Computed values

Si, N_i center, charge 0, spin 1/2, about Cs symmetry, nucleus: Si with 1 N at 1.78 Å and 4 Si at 2.33 to 2.65 Å, 2.65 Å from the atom with the most spin by HSE06 (remark: rough, as it's sensitive to the k-mesh; the isotropic part lacks core polarization) => principal ²⁹Si hyperfine value (smallest in size) -12.3 MHz, principal ²⁹Si hyperfine value (middle in size) -14.6 MHz, principal ²⁹Si hyperfine value (largest in size) -18.7 MHz